Formula  Symmetry  Case  Theory  Remark  Result  observed
Ta2W7  P-3m1  -  r2SCAN  -  mean atomic volume 16 Å3/atom  -
tetragonal Sc2PdZn  #123  -  BEEF-vdW  -  mean atomic volume 19 Å3/atom  -
rhombohedral In2Sb2S3Se3  #160  -  r2SCAN+D3(BJ)  -  min. optical phonon freq. at Γ (imag. as negative) 18.41 cm⁻¹  -
cubic IrPd7  #225  -  PBEsol  -  mean atomic volume 14 Å3/atom  -
rhombohedral ordered Ge0.5Si5.5C  #160  -1.6% uniaxial strain along [0001]  HSE06  -  calculated band gap 0.0 eV  -
monoclinic Pd6AgAu3Sn2  #8  -  PBEsol+DMFT  -  maximum PM-phase persistent d-shell moment 0.019 μB; maximum equal-time d-shell moment 0.654 μB; mass enhancement factor 1.019  -
monoclinic MgCdH2O2F2  #6  -  SevenNet-0 (machine-learned potential)  -  Hill-averaged shear modulus G_H 30.74 GPa; Hill-averaged Young's modulus 81.07 GPa; polycrystalline Poisson's ratio ν (Hill average) 0.319; polycrystalline P-wave velocity 5.314 km/s; shear sound speed (polycrystalline) 2.742 km/s; Debye temperature from elastic constants 416.1 K  -
orthorhombic BeZn3SeS3  #25  -  r2SCAN  -  ΔE_f -1.0 eV per atom  -
orthorhombic Li5AgH4At2  #21  -  optB86b-vdW  -  mean atomic volume 16 Å3/atom  -
tetragonal cadmium tin arsenide (CdSnAs2)  #115  -  HSE06  doubtful: it includes the strain energy of another functional's geometry  ΔE_f -0.2 eV per atom  CdSnAs2 (I-42d): formation enthalpy = -60.7 kJ/mol
Sn3Te2Se  R32  -  HISS  -  calculated band gap 0.0 eV  -
trigonal PtSi4C4Sn  #156  +1% biaxial strain in the (11-20) plane  r2SCAN  -  mean atomic volume 13 Å3/atom  -
trigonal Pt3CuAl2  #156  +2.4% biaxial strain in the (0001) plane  r2SCAN  -  mean density of states in a window of roughly ±0.2 eV centred on E_F 0.467 states/eV per atom; total energy per atom referenced to zero strain 13.24 meV/atom; average in-plane stress (tensile positive) 5.738 GPa  -
Y2Se3  R-3m  on the lattice of Sc2Se3  optPBE-vdW  -  calculated direct gap E_g,dir 1.710 eV  -
Au4Si  I-42m  -  PET-OMat-S (machine-learned potential)  without LO-TO splitting  highest-frequency Γ mode without LO–TO splitting 298 cm⁻¹  -
hexagonal PtZnAg2  #187  -  PBEsol  -  (ρλ)_avg over directions 9.286 10⁻¹⁶ Ω m²; (ρλ)_ab 7.671 10⁻¹⁶ Ω m²; (ρλ)_c 16.04 10⁻¹⁶ Ω m²; polycrystalline Poisson's ratio ν (Hill average) 0.356; polycrystalline P-wave velocity 4.132 km/s; shear sound speed (polycrystalline) 1.956 km/s  -
cubic TaCoGe  #216  -  r2SCAN  -  average ε_∞ 18.21; n_avg (long-wavelength limit, mean over directions) 4.267; double refraction (n_e − n_o) 0.000  -
orthorhombic Sc2WN4  #70  -  vdW-DF2  -  mean atomic volume 14 Å3/atom  -
beta-zirconium monosilicide  #63  +3% biaxial strain in the (010) plane, other dimensions held  HISS  -  mean density of states in a window of roughly ±0.2 eV centred on E_F 0.235 states/eV per atom; total energy per atom referenced to zero strain 36.21 meV/atom; average in-plane stress (tensile positive) 10.33 GPa  -
YPd2Ga  Fm-3m  -  BLYP  -  ΔE_f -0.8 eV per atom  -
orthorhombic Pd9AlIn2  #71  +1.6% biaxial strain in the (001) plane  r2SCAN  -  mean atomic volume 16 Å3/atom  -
tetragonal ordered In0.5Ga0.5S  #140  -  PBEsol  -  ΔE_f -0.6 eV per atom  -
cubic BaPt4In  #216  -  HSE06  -  mean atomic volume 20 Å3/atom  -
trigonal AlSnTe3  #162  -  optPBE-vdW  -  ΔE_f -0.2 eV per atom  -
ordered chalcopyrite zinc tin phosphide  -  -  LDA  -  mean atomic volume 22 Å3/atom  -
tetragonal La2AuCu  #123  -  r2SCAN  -  (ρλ)_ab 11.01 10⁻¹⁶ Ω m²; (ρλ)_c 14.06 10⁻¹⁶ Ω m²  -
InNbO4  P2/c  -  HSEsol+SOC  -  calculated band gap 4.7 eV  -
CaLa2SnO6  R3  -  PBEsol+D3(BJ)  -  conduction-band effective mass 0.60 m0  -
rhombohedral Li5H4F  #166  -  AM05  -  calculated band gap 3.4 eV  -
LaAu2ZnGa  I-4m2  on the lattice of SrAu2ZnGa  r2SCAN  -  mean density of states in a window of roughly ±0.2 eV centred on E_F 0.621 states/eV per atom; Drude plasma energy ħω_p averaged over directions 5.162 eV; in-plane Drude plasma frequency 5.620 eV; ħω_p,c 4.096 eV; (ρλ)_avg over directions 11.40 10⁻¹⁶ Ω m²; (ρλ)_ab 9.396 10⁻¹⁶ Ω m²  -
tetragonal SrPdSn2Si  #107  -  HSE12s  -  mean density of states in a window of roughly ±0.2 eV centred on E_F 0.236 states/eV per atom  -
rhombohedral Rb2K2BeAsP  #160  -3% uniaxial strain along [11-20], other dimensions held  r2SCAN  -  calculated direct gap E_g,dir 1.378 eV  -